Simulation summary

Compound & Space group & Method & Result \\
\hline
monoclinic Na4O4Pt & No. 12 & r2SCAN & absolute value of the spin moment μS at the Pt site (SOC included) 0.59 Bohr magnetons \\
Pa2Br8Cl & C2/m & r²SCAN+rVV10 & absolute value of the spin moment μS at the Pa site (SOC included) 0.41 Bohr magnetons; total spin moment M_spin with spin–orbit coupling (SOC) 0.82 μB per formula unit \\
trigonal Br6IrKNa & No. 149 & r²SCAN+rVV10 & absolute value of the spin moment μS at the Ir site (SOC included) 0.06 Bohr magnetons; total spin moment M_spin with spin–orbit coupling (SOC) 0.11 μB per formula unit \\
monoclinic AgCl6Re & No. 12 & r²SCAN+rVV10 & absolute value of the spin moment μS at the Re site (SOC included) 1.16 Bohr magnetons \\
6H-perovskite Ba3Ir2O9Zn & - & r2SCAN & absolute value of the spin moment μS at the Ir site (SOC included) 0.31 Bohr magnetons \\
monoclinic CuNaO4Pt & No. 12 & r²SCAN+U & absolute value of the spin moment μS at the Pt site (SOC included) 0.14 Bohr magnetons; absolute value of the spin moment μS at the O site (SOC included) 0.10 Bohr magnetons \\
Hg2ReBr8 & C2/m & r²SCAN+rVV10 & absolute value of the spin moment μS at the Re site (SOC included) 1.83 Bohr magnetons \\
K2IrCl4F2 & C2/m & r2SCAN & absolute value of the spin moment μS at the Ir site (SOC included) 0.02 Bohr magnetons; total spin moment M_spin with spin–orbit coupling (SOC) 0.06 μB per formula unit \\
monoclinic CaIrO6Y2 & No. 14 & r2SCAN & absolute value of the spin moment μS at the Ir site (SOC included) 0.06 Bohr magnetons \\
monoclinic CrS6Ti2Tl3 & No. 12 & r2SCAN & absolute value of the spin moment μS at the Cr site (SOC included) 2.65 Bohr magnetons; absolute value of the spin moment μS at the Ti site (SOC included) 0.13 Bohr magnetons \\
tetragonal IrO4Pt & No. 109 & r2SCAN & absolute value of the spin moment μS at the Ir site (SOC included) 0.20 Bohr magnetons \\
IrCl6F2 & P21/c & r²SCAN+rVV10 & absolute value of the spin moment μS at the Ir site (SOC included) 0.27 Bohr magnetons \\
rhombohedral Ba3IrO6Sr & No. 167 & r2SCAN & absolute value of the spin moment μS at the Ir site (SOC included) 0.12 Bohr magnetons; total spin moment M_spin with spin–orbit coupling (SOC) 0.22 μB per formula unit \\
monoclinic Cl7Fe2Tl2 & No. 8 & r²SCAN+U+rVV10 & absolute value of the spin moment μS at the Cl site (SOC included) 0.10 Bohr magnetons \\
triclinic AuF6Pu & No. 2 & r2SCAN & absolute value of the spin moment μS at the Au site (SOC included) 0.54 Bohr magnetons; absolute value of the spin moment μS at the Pu site (SOC included) 3.46 Bohr magnetons \\
monoclinic Cl6KOsTl & No. 5 & r²SCAN+rVV10 & absolute value of the spin moment μS at the Os site (SOC included) 1.04 Bohr magnetons \\
monoclinic AgF6IrLi & No. 15 & r2SCAN & absolute value of the spin moment μS at the Ir site (SOC included) 0.03 Bohr magnetons; total spin moment M_spin with spin–orbit coupling (SOC) 0.08 μB per formula unit \\
Sr2SnIrO6 & P21/c & r2SCAN & absolute value of the spin moment μS at the Ir site (SOC included) 0.22 Bohr magnetons \\
monoclinic Bi2IrMgO6 & No. 14 & r2SCAN & absolute value of the spin moment μS at the Ir site (SOC included) 0.27 Bohr magnetons; total spin moment M_spin with spin–orbit coupling (SOC) 0.59 μB per formula unit \\
rhombohedral ILa2Zn2 & No. 166 & r²SCAN+rVV10 & absolute value of the spin moment μS at the La site (SOC included) 0.16 Bohr magnetons \\
monoclinic IrO6Pt2 & No. 12 & r²SCAN+rVV10 & absolute value of the spin moment μS at the Ir site (SOC included) 0.24 Bohr magnetons \\
CuIrO4 & I41md & r2SCAN & absolute value of the spin moment μS at the Ir site (SOC included) 0.31 Bohr magnetons \\
MnCr3P6Te2O24 & P1 & r²SCAN+U & absolute value of the spin moment μS at the Mn site (SOC included) 4.02 Bohr magnetons; total spin moment M_spin with spin–orbit coupling (SOC) 7.01 μB per formula unit \\
rhombohedral Na6O6Pu & No. 148 & r²SCAN+U & absolute value of the spin moment μS at the Pu site (SOC included) 0.00 Bohr magnetons; total spin moment M_spin with spin–orbit coupling (SOC) 0.00 μB per formula unit \\
trigonal IrO6ScY & No. 163 & r2SCAN & absolute value of the spin moment μS at the Ir site (SOC included) 1.06 Bohr magnetons; absolute value of the spin moment μS at the O site (SOC included) 0.16 Bohr magnetons \\
SrIrF6 & P-1 & r2SCAN & absolute value of the spin moment μS at the Ir site (SOC included) 0.09 Bohr magnetons; total spin moment M_spin with spin–orbit coupling (SOC) 0.17 μB per formula unit \\
trigonal FeSbV & No. 164 & r2SCAN & absolute value of the spin moment μS at the Fe site (SOC included) 2.30 Bohr magnetons; total spin moment M_spin with spin–orbit coupling (SOC) 0.97 μB per formula unit \\
Na2MgIrO4 & P2/m & r2SCAN & absolute value of the spin moment μS at the Ir site (SOC included) 0.08 Bohr magnetons; total spin moment M_spin with spin–orbit coupling (SOC) 0.20 μB per formula unit \\
cubic As6Rh7Yb4 & No. 229 & r2SCAN & absolute value of the spin moment μS at the Yb site (SOC included) 0.29 Bohr magnetons; total spin moment M_spin with spin–orbit coupling (SOC) 1.17 μB per formula unit \\
monoclinic Br6CdIr & No. 12 & r²SCAN+rVV10 & absolute value of the spin moment μS at the Ir site (SOC included) 0.33 Bohr magnetons \\
CaIrF6 & C2/m & r2SCAN & absolute value of the spin moment μS at the Ir site (SOC included) 0.02 Bohr magnetons \\
trigonal AgIr2O6 & No. 162 & r2SCAN & absolute value of the spin moment μS at the Ir site (SOC included) 0.39 Bohr magnetons \\